Computed values

r²SCAN, for one domain at 0 K gives rhombohedral Li₂ZrWO₆ (R3) an absolute value of the piezoelectric charge constant d33 along the c axis of 5.0 pC/N.
r²SCAN+rVV10, for one domain at 0 K gives cubic ordered Mg₀.₇₅Cd₀.₂₅S (P-43m) an absolute value of the piezoelectric charge constant d33 along the c axis of 0.0 pC/N.
PBEsol, for one domain at 0 K gives orthorhombic Rb₂S₃ (Cmc2₁) an absolute value of the piezoelectric charge constant d33 along the c axis of 3.4 pC/N.
r²SCAN, for one domain at 0 K gives tetragonal ordered Mg₀.₄Zn₀.₆Se₀.₂S₀.₈ (I-4m2) an absolute value of the piezoelectric charge constant d33 along the c axis of 0.0 pC/N.
r²SCAN, for one domain at 0 K gives Sr-åkermanite (Sr₂MgSi₂O₇) an absolute value of the piezoelectric charge constant d33 along the c axis of 0.0 pC/N.
r²SCAN+U+rVV10, for one domain at 0 K predicts that brownmillerite Sr₂Fe₂O₅ (Ima2) has an absolute value of the piezoelectric charge constant d33 along the c axis of 3.8 pC/N.
r²SCAN+rVV10, for one domain at 0 K predicts that Gd3ScO6 (Cmc21) has an absolute value of the piezoelectric charge constant d33 along the c axis of 0.1 pC/N.
r²SCAN, for one domain at 0 K predicts that orthorhombic Zn₂InPN₄ (Pmn2₁) has an absolute value of the piezoelectric charge constant d33 along the c axis of 3.9 pC/N.
r²SCAN, for one domain at 0 K gives rhombohedral ordered Cd₀.₈Zn₀.₂S (R3m) an absolute value of the piezoelectric charge constant d33 along the c axis of 5.1 pC/N.
r²SCAN, for one domain at 0 K gives rhombohedral Ca₃Ge₉B₃₆C (R3m) an absolute value of the piezoelectric charge constant d33 along the c axis of 0.0 pC/N.
r²SCAN+U, for one domain at 0 K predicts that trigonal Ba₂AlV₂F₁₁ (P3₂) has an absolute value of the piezoelectric charge constant d33 along the c axis of 20.5 pC/N.
r²SCAN+rVV10, for one domain at 0 K gives orthorhombic Ca₃Ga₄O₉ (Cmm2) an absolute value of the piezoelectric charge constant d33 along the c axis of 0.8 pC/N.